{"formula": "Sc3InN4", "sg": "C2/c, #15", "xc": "DFT-PBE", "remark": "doubtful: it includes the strain energy of another functional's geometry", "formation energy [eV per atom]": -1.32}